Computed values

W2N (I41/amd), free-standing 0.78 nm diameter [110] nanowire, 24 atoms per repeat, as W16N8
functional: PBEsol on rescaled r²SCAN geometries
remark: partly reconstructed from the ideal cut; functionals differ widely on its moments; its moments gain little, and may vanish with more k-points
largest atomic magnetic moment: 0.00 μB

AlOs (Pm3̄m, no. 221), freestanding NW (wire axis ∥ [100], D = 0.83 nm), 12 atoms per unit cell, composition Al₆Os₆
functional: DFT-r2SCAN
remark: magnetic here, unlike the bulk, perhaps spuriously; functionals differ widely on its moments; its moments gain little, and may vanish with more k-points
largest atomic magnetic moment: 0.30 μB
lowest atomic magnetic moment (negative if opposed to the largest): -0.18 μB
net sum of the atomic magnetic moments (per 12-atom cell): 0.37 μB

WC (P6̄m2, no. 187), free-standing (112̄0) slab, 3.06 nm thick,, thickness of 21 atomic planes
functional: RPBE on rescaled r²SCAN geometries
remark: functionals differ widely on its moments
largest atomic magnetic moment: 0.05 μB
lowest atomic magnetic moment (negative if opposed to the largest): 0.00 μB
net sum of the atomic magnetic moments (per 42-atom cell): 0.10 μB

Mo2N (I41/amd), free-standing 0.48 nm diameter [110] nanowire, 9 atoms per repeat, as Mo6N3
functional: PBEsol on rescaled r²SCAN geometries
remark: partly reconstructed from the ideal cut; functionals differ widely on its moments
largest atomic magnetic moment: 0.00 μB

NbSi₂ (P6₂22, no. 180), freestanding NW (wire axis ∥ [21̄1̄0], D = 1.18 nm), 36 atoms per unit cell, composition Nb₁₂Si₂₄
functional: PBEsol on rescaled r²SCAN geometries
remark: partly reconstructed from the ideal cut; functionals differ widely on its moments; its moments gain little, and may vanish with more k-points
largest atomic magnetic moment: 0.08 μB
lowest atomic magnetic moment (negative if opposed to the largest): -0.02 μB
net sum of the atomic magnetic moments (per 36-atom cell): 0.11 μB